Calculated properties

compound, case, method, remark, result
amorphous InGaZnO4 generated with a cooling rate of 3 K/ps, "O atom (neighbours Ga at 1.82 Å (which has 4 O), Ga at 1.88 Å (4 O), In at 2.22 Å (6 O); 1.54 Å from the defect) at an O vacancy holding one H (charge +1; as H on metal; the missing O was bonded to 2 Ga and 1 Zn; nearest metals Ga at 1.8 Å, Ga at 2.0 Å, Zn at 2.7 Å, Zn at 2.9 Å and Zn at 3.2 Å)", HSE06 on r²SCAN geometries, such values missed their lab check; a learned potential made the glass, quadrupole coupling C_Q of ¹⁷O 3.67 MHz; field-gradient asymmetry η 0.44
vacuum-separated HfO2 (101) slab containing 8 cation planes and constructed from the non-centrosymmetric orthorhombic structure (space group Pca2_1), "clean slab at +3% equibiaxial strain, polar axis along [001]", r²SCAN on r²SCAN+rVV10 geometries, not checked against measurements; includes the effect of the field from its faces' net charge; it may have no barrier to the lower form; only metastable, "excess energy per surface area (mean of both faces, relative to the equally strained crystal) 1.889 J/m²; energy relative to the bulk monoclinic (P21/c) phase without strain 688.0 meV per cation"
O-bound Ru(CO)3(TMM·H) complex from the reaction of Ru(TMM)(CO)3 (TMM = trimethylenemethane) with surface O-H on amorphous TiO2 having 4.1 OH per nm², "H2 adsorbed, A = 1.46 nm², P = 10 Pa", transition-state theory on HSE06-D3(BJ)//r²SCAN+rVV10, not checked against measurements; one patch of a glass that a learned potential made, "log10 of the equilibrium fractional coverage by the intact molecule, ignoring reactions (250 °C) -8.5"
Mg-doped wurtzite ZnO with Mg on 33.3% of cation sites, "(0001) thin film, in-plane biaxial strain -2%, one Zn32Mg16O48 quasirandom supercell, homogeneous ferroelectric switching along the path through the planar h-BN-like configuration", DFT (PBEsol), -, spontaneous polarization (half the charge switched along c) 91.3 μC/cm²
gaseous IrOF, name: fluorooxoiridium, ωB97X-D3(BJ), -, Hirshfeld charge on the Ir atom 0.30 e; Hirshfeld charge on the O atom -0.13 e; Hirshfeld charge on the F atom -0.17 e
Si–N bond cleavage in the silicon nitride cluster model SiF3-N(SiH3)2 by F⁻ with NH4⁺ in aqueous solution, "explicit solvation by 3 extra waters, 1 molar etchant in preassociated form, associative channel", LC-ωPBE-D3(BJ)/SMD//B3LYP-D4, "this method missed its lab check; no saddle was found, so a constrained structure stands in for it; in ωB97M-V/SMD it lies below a neighboring minimum, so is no barrier from that side", "Gibbs energy of the first transition state relative to the separated reactants (Si-F forms, 25 °C) 27.6 kJ/mol"
eighth transition state in the aqueous cleavage of the Si-N bond of SiF3-NHSiH3 (a cluster model of silicon nitride) by water (helped by H2PO4⁻), "3 further explicit waters, etchant at 1 mol/L, associative path; at this point: Si-N breaks", B3LYP-D4/C-PCM, -, Si-N distance (bond to the leaving group) 3.289 Å; magnitude of the imaginary frequency 42 cm-1
amorphous In-Ga oxide (In:Ga = 1:1), "O atom (bonded to 2 In and 1 Ga; to 3 In and 1 Ga without the defect; 3.62 Å from the defect) at interstitial H (charge +1; as a hydroxyl; nearest metals Ga at 2.4 Å, In at 2.7 Å, In at 2.8 Å, Ga at 3.1 Å and Ga at 3.3 Å)", r2SCAN meta-GGA, "not checked against measurements; a learned potential made the glass; without the cell's charged background, about 0.2 eV higher per unit of positive charge; with the core hole its sign may differ", initial-state O 1s binding-energy shift (relative to its element's mean in the defect-free film) -0.58 eV; initial-state O 1s binding-energy shift (relative to the same atom without the defect) -0.34 eV